First-principles data

Formula & Space group & Case & Theory & Remark & Result \\
\hline
Ga8P5Sb3 & R3 & - & SOGGA & - & calculated gap between the highest occupied and lowest unoccupied levels 0.000 eV \\
ZnS & P3m1 & Sn dopant on a S site (SnS) (site 8 of 8), 12.5% Sn doping & HSE06 hybrid DFT & - & calculated gap between the highest occupied and lowest unoccupied levels 0.000 eV \\
beta-MoSi2 & P6222 & S substituting for Si, 1 in 18 & HSE06 hybrid DFT & - & calculated gap between the highest occupied and lowest unoccupied levels 0.000 eV \\
ordered ZrI$_{2.5}$Cl$_{0.5}$ & Amm2 & Te dopant on an I site (TeI) (site 2 of 3), 5% Te doping & rVV10 & doubtful: the moment doesn't fit the electron count, so bands are partly filled on this k-mesh & calculated gap between the highest occupied and lowest unoccupied levels 0.000 eV \\
Bi$_3$SbS$_2$Te$_4$ & P1 & neutral Bi-site vacancy (VBi) (next to 4 S and 2 Te), 30-atom simulation cell & rVV10 & - & calculated gap between the highest occupied and lowest unoccupied levels 0.000 eV \\
In$_4$GaAs$_3$Sb$_2$ & Cm & neutral In-site vacancy (VIn) (site 2 of 4), 30-atom simulation cell & HSE06 hybrid DFT & - & calculated gap between the highest occupied and lowest unoccupied levels 0.000 eV \\
KLiMnCl6 & P312 & neutral Cl interstitial, 27-atom cell & DSH & - & calculated gap between the highest occupied and lowest unoccupied levels 0.000 eV; total spin moment per cell 10 μB; largest local magnetic moment (spin contribution) 3.949 μB \\
Hg$_3$SSe$_2$ & Cc & In dopant on a Hg site (InHg) (site 3 of 3), 1 out of 18 & r2SCAN meta-GGA & - & calculated gap between the highest occupied and lowest unoccupied levels 0.000 eV \\
AuGaTe$_2$ & P1 & Bi dopant on a Te site (BiTe) (site 1 of 4), 1 out of 12 & rVV10 & - & calculated gap between the highest occupied and lowest unoccupied levels 0.000 eV \\
breyite (CaSiO$_3$) & P$\bar{1}$ & Ag dopant on a Ca site (AgCa) (site 1 of 3), 1 out of 6 & DD-PBE0 & - & calculated gap between the highest occupied and lowest unoccupied levels 4.152 eV; total spin moment per cell 1 μB; largest local magnetic moment (spin contribution) 0.630 μB \\
Mn$_2$CoAl & F$\bar{4}$3m & Au dopant on an Al site (AuAl), 1 out of 8 & DFT (PBEsol) & doubtful: the moment doesn't fit the electron count, so bands are partly filled on this k-mesh & calculated gap between the highest occupied and lowest unoccupied levels 0.000 eV \\
In$_8$N$_3$P$_2$As$_3$ & Pm & neutral N-site vacancy (VN) (site 2 of 3), 32-atom simulation cell & DFT (PBEsol) & - & calculated gap between the highest occupied and lowest unoccupied levels 0.000 eV \\
Zn$_2$NI & Pnma & Te dopant on an I site (TeI), 1 out of 8 & PBEsol+D3(BJ) & - & calculated gap between the highest occupied and lowest unoccupied levels 0.332 eV \\
CdHg$_3$Se$_3$Te & R3m & - & HSE06 hybrid DFT & - & calculated gap between the highest occupied and lowest unoccupied levels 0.168 eV \\
SrRu$_2$O$_6$ & P$\bar{3}$1m & Mg dopant on a Ru site (MgRu), 25% Mg doping & B1WC & doubtful & calculated gap between the highest occupied and lowest unoccupied levels 0.167 eV \\
Ga$_7$AsSb$_6$ & Imm2 & neutral Sb-on-Ga antisite (SbGa) (site 2 of 4), 28-atom simulation cell & HSE06 hybrid DFT & - & calculated gap between the highest occupied and lowest unoccupied levels 0.000 eV \\